{"formula": "a-Si3N4 with 4.3 NH2/nm² and 4.3 NH/nm²", "case": "HfCl4 adsorbed on a full inhibitor layer of trichloro(propyl)silane (bound by Si(nPr)Cl3 + H* → SiC3H7Cl2* + HCl; 2.6 per nm²), in-plane cell area 1.16 nm²", "xc": "transition-state theory on rev-vdW-DF2//r2SCAN+rVV10", "remark": "not checked against measurements; one patch of a glass that a learned potential made; the slab has a lower form; with estimated vibrations", "log10 of the rate constant of molecular desorption in s⁻¹ (150 °C)": 12.3}
{"formula": "hydrogenated amorphous silicon carbonitride (SiCN:H) with 39% H (modelled as Si36N22C28H54)", "case": "reaction Si-CH3 + H2S → Si-SH + CH4 of one molecule with one Si-CH3 bond, at one 1.87 Å bond picked as typical, with the attacked Si bonded to 1 H and 3 C, and the leaving C to 3 H and 1 Si at angles of 105°, 113° and 114° to the bond", "xc": "transition-state theory on r2SCAN+rVV10", "remark": "not checked against measurements; the glass is a bond-switching model; may be several orders of magnitude too high; the highest of 2 saddles; no tunnelling or back reaction", "log10 of the rate constant in s⁻¹ (once the molecule is beside the bond, 25 °C)": -25.0, "log10 of the rate per bond in s⁻¹ (in equilibrium with the gas at 1 bar, 25 °C)": -28.6}
{"formula": "organosilica glass (SiCOH) with Si:CH3 = 3:2 (model composition Si27C18O45H54)", "case": "reaction Si-CH3 + HF → Si-F + CH4 of one molecule with one Si-CH3 bond, for the bond with the lowest-energy transition state found", "xc": "rev-vdW-DF2 on r2SCAN+rVV10 geometries", "remark": "barely checked against measurements; the glass is a bond-switching model; probably about 0.2 eV too low, to judge by coupled cluster on molecules", "activation barrier (from the molecule's lowest state beside the bond) [eV]": 1.67}
{"formula": "otherwise clean Si(001)-2×1 with its in-plane lattice constant strained by +1.5%", "case": "reaction BH2* → BH* + H* (decomposition of an adsorbed fragment; the group's H moves to a surface Si atom that is three or more bonds from its site, and its B atom bonds to a surface Si atom that is two bonds from its site) at the two atoms of one dimer (Si-BH2 and Si-H), in-plane supercell area 2.44 nm²", "xc": "r2SCAN+rVV10", "remark": "not checked against measurements; a bare dimer is flat rather than buckled in some state; on this stretched face a flat dimer may be lower; other bonds change too; the surface rearranged as it relaxed", "reaction energy [eV]": -0.75}
{"formula": "molybdenum disilicide", "case": "surface step with line direction [1-11] on the (110) plane, C11b structure, unreconstructed, one layer high, from the vicinal (2 1 -1) surface with terraces 5.9 Å wide, third lowest-energy edge termination in PBEsol at midway chemical potentials, whose least coordinated atom is Mo with 5 neighbours, with 1 fewer Si atom per period than the crystal and its terraces would have, for the Si atom with 8 neighbours within 3.13 Å", "xc": "GGA-PBEsol", "outward displacement from the bulk site (normal to the vicinal surface) [Å]": -0.04, "mean change in its bond lengths from the bulk [%]": -0.6}
{"formula": "alpha-quartz silica", "case": "Pt_Si center, charge 0, spin 1, about C2 symmetry, nucleus: Si with 4 O at 1.60 to 1.62 Å, 3.3 Å from the atom with the most spin, mean of 2 alike", "xc": "DD-PBE0 on HSE06 geometries", "net spin on the atom (in its Voronoi cell) [electrons]": 0.003}
{"formula": "formation of BH2* and hfac* from BH2OC(CF3)(CHC(CF3)(O))* on the (211) facet of Rh", "case": "hfac: hexafluoroacetylacetonate", "xc": "r2SCAN+rVV10//rev-vdW-DF2", "remark": "not checked against measurements; the slab's lower magnetic state isn't used", "reaction energy (each species adsorbed separately) [eV]": 0.07}
{"formula": "amorphous In-Ga mixed oxide with a molar In-to-Ga ratio of 3:1", "case": "Ga atom (bonded to 4 O; 2.95 Å from the defect) at interstitial H (charge +1; as a hydroxyl; nearest metals In at 2.7 Å, In at 2.8 Å, In at 2.8 Å, Ga at 3.0 Å and In at 3.2 Å)", "xc": "LAK on r2SCAN geometries", "remark": "such values missed their lab check; a learned potential made the glass; includes a lasting rearrangement of the glass", "quadrupole coupling C_Q of ⁷¹Ga [MHz]": 17.7}
{"formula": "bare Cu(111)", "case": "ordered monolayer of the phosphonic acid C6H6F9O3P (R-PO(OH)2 → RPO3H* + ½ H2, R = 1H,1H,2H,2H-perfluorohexyl)", "xc": "r2SCAN+rVV10 on rev-vdW-DF2 geometries", "remark": "not checked against measurements; a small difference, which magnifies errors", "reaction energy per added molecule (on going from 2.60 to 3.04 per nm², negative if favourable) [eV]": -3.7, "reaction energy per added molecule (on going from 3.04 to 3.64 per nm², negative if favourable) [eV]": -2.3}
{"formula": "SiHCl3 on Si-terminated TaSi2(10-12)", "xc": "optB88-vdW//rev-vdW-DF2", "remark": "the same calculation in rev-vdW-DF2 missed its lab check on binding energies; some starts fell apart, so it may be short-lived", "harmonic free energy of adsorption at 10 Pa (200 °C) [eV]": 0.68, "harmonic free energy of adsorption at 10 Pa (300 °C) [eV]": 0.91, "harmonic free energy of adsorption at 10 Pa (400 °C) [eV]": 1.14}
{"formula": "amorphous MoO3 with an OH density of 4.1 nm⁻², as a model of native Mo oxide", "case": "reaction O-H* + MoO2Cl2 → O-MoO2Cl* + HCl at a full inhibitor layer of (dimethylamino)trimethylsilane (bound by SiMe3(NMe2) + H* → SiC3H9* + C2H7N; 2.7 per nm²), less one molecule per cell,, surface cell area 1.46 nm², p = 10 Pa", "xc": "transition-state theory on rev-vdW-DF2//r2SCAN+rVV10", "remark": "not checked against measurements; a structure isn't fully relaxed; from a constrained structure, not a true saddle; one patch of a glass that a learned potential made; with estimated vibrations", "log10 of the net rate per site in s⁻¹, ignoring competing reactions (250 °C)": -0.7, "log10 of the net rate per site in s⁻¹, ignoring competing reactions (400 °C)": -0.8, "log10 of the net rate per site in s⁻¹, ignoring competing reactions (550 °C)": -0.8}
{"formula": "the gas-phase reaction Hf(NMe2)3(OtBu) → Hf(NMe2)3 + OtBu", "xc": "ωB97M-V//PBE0-D3(BJ)", "remark": "not checked against measurements", "bond dissociation enthalpy at 298 K [kJ/mol]": 519.6, "Gibbs energy of reaction at 298 K and 1 bar [kJ/mol]": 468, "Gibbs energy of reaction at 500 K and 1 bar [kJ/mol]": 430, "Gibbs energy of reaction at 700 K and 1 bar [kJ/mol]": 392}